DFT results

compound	case	method	remark	result
InGaZnO4 (amorphous)	H atom (of a hydroxyl; nearest O at 0.983 and 1.78 Å; its O has Ga at 1.88 Å (which has 4 O), Zn at 2.27 Å (5 O)) at interstitial H (charge -1; as a hydroxyl; nearest metals Zn at 2.2 Å, Ga at 2.4 Å, Ga at 2.6 Å, In at 2.7 Å and Ga at 3.1 Å)	LAK on r2SCAN geometries	such values missed their lab check, which had only other elements; a learned potential made the glass; the structure isn't a minimum in HSE06; metals trap two of the electrons, and in HSE06 such forms are almost never as stable as charge +1; includes a lasting rearrangement of the glass	C_Q (e²qQ/h) of ²H 0.238 MHz; quadrupolar asymmetry 0.10
atomic carbon adsorbate layer on the Sc/Si-terminated ScSi(010) slab (bulk cell with c < a < b)	1.16 nm² cell	rev-vdW-DF2	not checked against measurements; lies above a mixture of thinner and denser layers in rev-vdW-DF2	adsorbate formation energy averaged over the layer, 3.4 nm⁻², with chemical potentials set by CH4(g) and H2(g) 2.19 eV; adsorbate formation energy averaged over the layer, 5.2 nm⁻², with chemical potentials set by CH4(g) and H2(g) 2.18 eV
gas-phase dissociative ionization e⁻ + CMe4 → CH2tBu + H⁺ + 2 e⁻	parent molecule: neopentane	r2SCAN-D4//ωB97X-D3(BJ)	-	0 K thermochemical limit for the reaction 17.73 eV
In2O3 (Ia-3) with Y on 6.25% of the In sites (1.9×10²¹ cm⁻³)	periodic array of neutral dopants, site beside 6 O, at the undoped r2SCAN lattice, site symmetry 2	r2SCAN meta-GGA	not checked against measurements; another form is close in energy, and other methods may prefer it	mean radius R1 of the first coordination shell of Y 2.251 Å; shortest nearest-neighbour bond length at the yttrium atom 2.200 Å; longest first-neighbour distance around the yttrium atom 2.300 Å; Y off-centering distance 0.00 Å; average distance from the original host atom to its nearest neighbors before substitution 2.189 Å; mean linear eigenstrain of the cell 0.298 %
interstitial H near the a-Al2O3/a-SiO2 interface	3.5 Å into the amorphous SiO2 from interface 2, bonded to 1 O at charge +1, bonded to 2 Al at charge -1, Fermi level at the VBM of amorphous Al2O3, against H2 molecules	HSE06 hybrid DFT	one site in one model; its depth differs with its charge; not checked against measurements	defect formation energy in charge state -1 4.55 eV
H3PO4-promoted aqueous-phase hydrolysis of the Si-N linkage in the Si(NH2)3-N(CH3)SiH3 cluster representing SiCN	3 further explicit waters, etchant at 1 mol/L, associative path	PBE0-D3(BJ)/SMD//B3LYP-D4	this method missed its lab check; in ωB97M-V/SMD it lies below a neighboring minimum, so is no barrier from that side	TS5 Gibbs energy minus the sum of the isolated reactant Gibbs energies (2 H transfers, T = 25 °C) -59.5 kJ/mol; Gibbs energy of the seventh transition state relative to the separated reactants (H transfer, 25 °C) -57.6 kJ/mol; Gibbs energy of the eighth transition state relative to the separated reactants (H transfer, 25 °C) -49.5 kJ/mol
Si solute at the fcc Cu Σ3 (111)[1-10] STGB (coherent twin)	substituting for Cu, 3.01 solute atoms per nm²	r2SCAN meta-GGA	the solute's site lies off the boundary plane	smallest distance between an silicon atom and any copper atom 2.52 Å; q_Bader(Si solute) 0.08 e; GB expansion along the plane normal, referenced to the clean GB 0.02 Å
Rh(111) (clean surface)	N atom (bonded to O, and to 3 Rh of the surface) of intact adsorbed NO, coverage 1.01 per nm²	RPBE ΔSCF on r2SCAN+rVV10 geometries	not checked against measurements	EB(N 1s) + Φ(adsorbate-free surface) − EB(N 1s of N bonded to 3 H in gas-phase NH3) -0.24 eV